Computed values

* GaSbNP in P3m1: PET-OMAD-S (machine-learned potential) frequency of the lowest Γ-point optical mode (negative values denote imaginary frequencies) 28.31 1/cm